DFT results

Compound & Space group & Case & Theory & Remark & Ionization energy [eV] & experiment \\
\hline
CaSiN2 & #122 & (110) surface, 9.2 Å film & vdW-DF3-opt1 & - & 4.63 & - \\
PbSn2S2Se & Cmc21 & (110) surface, 11.3 Å film & r2SCAN & doubtful: the cell's symmetry or starting geometry may have kept it from a lower structure & 4.85 & - \\
BaBi2F12 & #2 & 2D slab, 2 layers & r2SCAN+D4 & - & 11.09 & - \\
Ag2AuVS4 & #121 & (100) surface, 13.8 Å film & PBEsol & - & 5.76 & - \\
LiCaAs & - & film, in (001) orientation,, about 8 Å thick, with Ba for the outermost Ca & r2SCAN & - & 1.79 & - \\
HfPdSi & #11 & (010) surface, 3.9 Å film & rev-vdW-DF2 & - & 4.71 & - \\
ordered Hf0.5Zr0.5SnS4 & - & film, in (100) orientation,, about 12 Å thick & TASK & - & 6.28 & - \\
ordered Hf0.6Zr0.4S0.4Se1.6 & #8 & 2D slab, 2 layers & r2SCAN+rVV10 & - & 6.01 & - \\
SnWMoS6 & - & 2D slab & PBEsol & - & 5.62 & - \\
KNO2 & #14 & (010) surface, 9.5 Å film & HSEsol & - & 6.24 & - \\
CaF2 & Fm-3m & (311) surface, 6.5 Å film & HSE06 & - & 9.61 & CaF2 (Fm-3m): ionisation energy = 11.96 eV (printed as work function, Fermi energy plus half the gap) \\
BaRh2F12 & #2 & 2D slab, 1 layer & r2SCAN+D3(BJ) & - & 8.87 & - \\
BiSF & #62 & 2D slab, 2 layers & rVV10 & - & 6.16 & - \\
MgZrN2 & I41/amd & (110) surface, 14.1 Å film & PBEsol & - & 3.96 & - \\
Ag2Sn3Se8 & #12 & (110) surface, 13.0 Å film & r2SCAN+rVV10 & - & 5.41 & - \\
KCrOsO6 & #149 & (11-20) surface, 5.1 Å film & HSEsol & not the ground state; doubtful: this k-mesh is coarse for a metal & 6.92 & - \\